compound; symmetry; functional; average electron effective mass [m₀]
Hf2Zr3O10; R-3m; PBE; 0.94